With DFT (r2SCAN), we obtain for Y₂CoIrSi₄ (Amm2) an yttrium 4d density of states at the Fermi energy per eV per yttrium atom of 0.50, a cobalt 3d density of states at the Fermi energy per eV per cobalt atom of 0.63, an iridium 5d density of states at the Fermi energy per eV per iridium atom of 0.32 and a silicon 3p density of states at the Fermi energy per eV per silicon atom of 0.22.
With DFT (r2SCAN), we obtain for PdIn₆ (P4/mmm) a palladium 4d density of states at the Fermi energy per eV per palladium atom of 0.22, an indium 5s density of states at the Fermi energy per eV per indium atom of 0.11 and an indium 5p density of states at the Fermi energy per eV per indium atom of 0.35.
Calculations on Co₄Ni (Immm) with DFT (r2SCAN) yield a cobalt 3d density of states at the Fermi energy per eV per cobalt atom of 0.75 and a nickel 3d density of states at the Fermi energy per eV per nickel atom of 0.86.
With DFT (r2SCAN), we obtain for La₃Ag₄Ga₄ (Immm) a lanthanum 5d density of states at the Fermi energy per eV per lanthanum atom of 1.13, a lanthanum 4f density of states at the Fermi energy per eV per lanthanum atom of 0.11, a silver 4d density of states at the Fermi energy per eV per silver atom of 0.083, a gallium 4s density of states at the Fermi energy per eV per gallium atom of 0.029 and a gallium 4p density of states at the Fermi energy per eV per gallium atom of 0.70.
Calculations on Y₈Si₃PTe₄ (R-3m) with r²SCAN+rVV10 yield an yttrium 4d density of states at the Fermi energy per eV per yttrium atom of 0.28, a silicon 3p density of states at the Fermi energy per eV per silicon atom of 0.080, a phosphorus 3p density of states at the Fermi energy per eV per phosphorus atom of 0.031, a tellurium 5s density of states at the Fermi energy per eV per tellurium atom of 0.001 and a tellurium 5p density of states at the Fermi energy per eV per tellurium atom of 0.045.
With DFT (r2SCAN), we obtain for Mg₅TiIn₂ (Amm2) a titanium 3d density of states at the Fermi energy per eV per titanium atom of 1.12, an indium 5s density of states at the Fermi energy per eV per indium atom of 0.036 and an indium 5p density of states at the Fermi energy per eV per indium atom of 0.37.
With DFT (r2SCAN), we obtain for TiVMo₁₄ (Cmmm) a titanium 3d density of states at the Fermi energy per eV per titanium atom of 0.38, a vanadium 3d density of states at the Fermi energy per eV per vanadium atom of 0.56 and a molybdenum 4d density of states at the Fermi energy per eV per molybdenum atom of 0.43.
Calculations on ScNbCo2 (P4/mmm) with DFT (r2SCAN) yield a scandium 3d density of states at the Fermi energy per eV per scandium atom of 0.37, a niobium 4d density of states at the Fermi energy per eV per niobium atom of 0.92 and a cobalt 3d density of states at the Fermi energy per eV per cobalt atom of 0.22.